Simulation summary

| Formula | Symmetry | Case | Theory | Result |
|---|---|---|---|---|
| Mg1 Pt5 | Cmmm | +0.75% uniaxial deformation along [100] | PBEsol | mean density of states in a window of roughly ±0.2 eV centred on E$_F$ 0.791 states/eV per atom; energy difference ΔE with respect to the unstrained lattice 0.460 meV atom⁻¹; σ (uniaxial, tension positive) 1.458 GPa |
| Ge1 In2 Sn1 Te6 | P31m | - | rVV10 | B$_0$ 26 GPa |